Simulation summary

La4Sn5Si2 (P2/m); DFT-HSE06; calculated band gap 0.00 eV
InZn2La2 (Cmmm); DFT-r2SCAN; B0 52 GPa
AgPtPd2 (R3m); DFT-r2SCAN; Curie point 102 K; molecular-field ordering temperature 154 K; Weiss temperature 154 K; magnon band width 491 meV
Ni12IrPt3 (P4/mmm); DFT-r2SCAN; number of electrons in occupied 3d states per Ni atom 8.7; DOS-weighted average of E − EF over occupied Ni 3d states -2.29 eV; number of electrons in occupied 5d states per Ir atom 8.1; DOS-weighted average of E − EF over occupied Ir 5d states -3.43 eV; number of electrons in occupied 5d states per Pt atom 9.1; DOS-weighted average of E − EF over occupied Pt 5d states -3.95 eV